Simulation summary

[DFT-PBEsol] CdZnSe2 (P-4m2), -2% uniaxial strain along [001] (remark: doubtful): strain averaged over the two transverse directions = 0.776 %
[DFT-PBEsol] BeZnS2 (P3m1, trigonal), uniaxial strain ε = +2% along [0001]: strain averaged over the two transverse directions = -0.433 %